First-principles data

formula  case  theory  remark  result
amorphous In-Ga-Zn oxide (In:Ga:Zn = 1:1:4)  O atom (bonded to 2 Ga and 1 Zn at 1.85 to 1.94 Å), defect-free, quenched sample 3  LAK on r2SCAN geometries  such values missed their lab check; a learned potential made the glass  quadrupole coupling C_Q of ¹⁷O 5.03 MHz
non-crystalline In-Ga oxide of metal composition In:Ga = 3:1  O atom (bonded to 2 In and 1 Ga; 2.48 Å from the defect) at interstitial H (charge -1; as H on metal; nearest metals Ga at 1.7 Å, In at 1.7 Å, Ga at 2.6 Å, In at 2.9 Å and In at 3.4 Å)  r²SCAN  such values missed their lab check; a learned potential made the glass; usually not the lowest form at this charge; includes a lasting rearrangement of the glass  quadrupole coupling C_Q of ¹⁷O 5.75 MHz; field-gradient asymmetry η 0.67
amorphous InGaZnO4 of low density (4.75 g/cm³)  O atom (bonded to 1 In, 1 Ga and 1 Zn; 3.56 Å from the defect) at interstitial H (charge -1; as H on metal; nearest metals Ga at 1.6 Å, In at 2.6 Å, Zn at 2.7 Å, In at 3.4 Å and Ga at 3.6 Å)  r²SCAN  such values missed their lab check; a learned potential made the glass; usually not the lowest form at this charge  quadrupole coupling C_Q of ¹⁷O 6.18 MHz; field-gradient asymmetry η 0.36
amorphous In-Ga oxide (In:Ga = 2:1)  O atom (bonded to 1 In and 2 Ga; 3.35 Å from the defect) at an O vacancy (charge +2; the missing O was bonded to 2 In and 1 Ga; nearest metals Ga at 1.8 Å, In at 2.5 Å, In at 2.6 Å, In at 2.9 Å and In at 3.4 Å)  LAK on r2SCAN geometries  such values missed their lab check; a learned potential made the glass; includes a lasting rearrangement of the glass  quadrupole coupling C_Q of ¹⁷O 5.66 MHz
amorphous phase of In-Ga-Zn-O with 4:1:1 cation stoichiometry  O atom (bonded to 2 In and 1 Ga; 1.56 Å from the defect) at interstitial H (charge -1; as a hydroxyl; nearest metals In at 2.4 Å, In at 2.4 Å, In at 2.5 Å, In at 2.9 Å and Ga at 3.0 Å)  HSE06 on r2SCAN geometries  such values missed their lab check; a learned potential made the glass; metals trap two of the electrons, and in HSE06 such forms are almost never as stable as charge +1; includes a lasting rearrangement of the glass  quadrupole coupling C_Q of ¹⁷O 4.28 MHz
amorphous In-Ga-Zn oxide (In:Ga:Zn = 2:1:2)  O atom (bonded to 1 Ga and 3 Zn; 3.26 Å from the defect) at an O vacancy (charge 0; the missing O was bonded to 1 In, 1 Ga and 1 Zn; nearest metals Ga at 1.6 Å, Zn at 1.6 Å, In at 2.0 Å, In at 3.5 Å and Ga at 3.6 Å)  HSE06 on r2SCAN geometries  such values missed their lab check; a learned potential made the glass; the sign means little, as η is near 1  quadrupole coupling C_Q of ¹⁷O -1.22 MHz
non-crystalline In-Zn oxide of metal composition In:Zn = 2:1  O atom (bonded to 3 In; 1.54 Å from the defect) at interstitial H (charge +1; as a hydroxyl; nearest metals Zn at 2.3 Å, In at 2.6 Å, In at 2.7 Å, In at 2.8 Å and In at 2.8 Å)  r²SCAN  such values missed their lab check; a learned potential made the glass; the sign means little, as η is near 1  quadrupole coupling C_Q of ¹⁷O -2.85 MHz; field-gradient asymmetry η 0.97
amorphous phase of In-Ga-Zn-O with 2:1:1 cation stoichiometry  O atom (bonded to 3 In; 3.80 Å from the defect) at an O vacancy (charge +2; the missing O was bonded to 3 In and 1 Zn; nearest metals In at 2.2 Å, In at 2.2 Å, In at 2.4 Å, Zn at 2.9 Å and In at 3.6 Å)  r²SCAN  such values missed their lab check; a learned potential made the glass; includes a lasting rearrangement of the glass  quadrupole coupling C_Q of ¹⁷O 2.95 MHz; field-gradient asymmetry η 0.57
Ga2O3 (amorphous)  O atom (bonded to 3 Ga at 1.83 to 2.04 Å), defect-free quenched configuration #3  r2SCAN with semicore states  such values missed their lab check; a learned potential made the glass  quadrupole coupling C_Q of ¹⁷O 5.97 MHz
amorphous Ga-Zn oxide (Ga:Zn = 2:1)  O atom (bonded to 2 Ga and 1 Zn; 3.11 Å from the defect) at an O vacancy holding one H (charge -1; as H on metal; the missing O was bonded to 3 Ga; nearest metals Ga at 1.9 Å, Ga at 1.9 Å, Ga at 2.3 Å, Zn at 3.2 Å and Ga at 3.3 Å)  r²SCAN  such values missed their lab check; a learned potential made the glass; metals trap two of the electrons, and in HSE06 such forms are almost never as stable as charge +1  quadrupole coupling C_Q of ¹⁷O 4.77 MHz; field-gradient asymmetry η 0.10
amorphous In-Ga-Zn oxide (In:Ga:Zn = 1:2:1)  O atom (bonded to 3 Ga; 3.84 Å from the defect) at interstitial H (charge -1; as a hydroxyl; nearest metals Ga at 2.3 Å, In at 2.4 Å, Ga at 2.6 Å, Zn at 2.6 Å and In at 2.6 Å)  r²SCAN  such values missed their lab check; a learned potential made the glass; metals trap two of the electrons, and in HSE06 such forms are almost never as stable as charge +1; includes a lasting rearrangement of the glass  quadrupole coupling C_Q of ¹⁷O 4.29 MHz; field-gradient asymmetry η 0.47
amorphous phase of In-Ga-Zn-O with 3:2:1 cation stoichiometry  O atom (bonded to 2 In and 1 Zn; 3.80 Å from the defect) at an O vacancy holding two H (charge +2; as one H on metal and a hydroxyl; the missing O was bonded to 2 In and 1 Zn; nearest metals In at 1.9 Å, Zn at 2.3 Å, In at 2.6 Å, Ga at 2.9 Å and Ga at 3.3 Å)  r²SCAN  such values missed their lab check; a learned potential made the glass  quadrupole coupling C_Q of ¹⁷O 6.26 MHz; field-gradient asymmetry η 0.47
non-crystalline In-Zn oxide of metal composition In:Zn = 1:3  O atom (bonded to 1 In and 3 Zn; 3.07 Å from the defect) at an O vacancy holding one H (charge +1; as H on metal; the missing O was bonded to 1 In and 3 Zn; nearest metals Zn at 1.7 Å, In at 2.1 Å, Zn at 2.2 Å, Zn at 2.5 Å and Zn at 3.1 Å)  HSE06 on r2SCAN geometries  such values missed their lab check; a learned potential made the glass  quadrupole coupling C_Q of ¹⁷O 2.00 MHz
amorphous In-Ga-Zn oxide (In:Ga:Zn = 3:1:2)  O atom (bonded to 1 In, 1 Ga and 1 Zn at 1.87 to 2.09 Å), defect-free, quenched sample 1  r2SCAN with semicore states  such values missed their lab check; a learned potential made the glass  quadrupole coupling C_Q of ¹⁷O 6.23 MHz
amorphous phase of In-Ga-Zn-O with 3:1:1 cation stoichiometry  O atom (bonded to 3 In and 1 Ga; 2.88 Å from the defect) at an O vacancy holding one H (charge -1; as H on metal; the missing O was bonded to 2 In and 2 Zn; nearest metals Ga at 1.6 Å, In at 1.6 Å, Zn at 2.1 Å, Ga at 3.2 Å and Zn at 3.4 Å)  HSE06 on r2SCAN geometries  such values missed their lab check; a learned potential made the glass; it may ionize in a larger cell; metals trap two of the electrons, and in HSE06 such forms are almost never as stable as charge +1  quadrupole coupling C_Q of ¹⁷O -1.90 MHz
amorphous phase of In-Ga-Zn-O with 2:1:3 cation stoichiometry  O atom (bonded to 1 In, 1 Ga and 1 Zn; 2.91 Å from the defect) at interstitial H (charge -1; as H on metal; nearest metals Zn at 1.7 Å, In at 2.0 Å, Zn at 3.0 Å, In at 3.0 Å and Zn at 3.5 Å)  r²SCAN  such values missed their lab check; a learned potential made the glass; usually not the lowest form at this charge  quadrupole coupling C_Q of ¹⁷O 4.72 MHz; field-gradient asymmetry η 0.75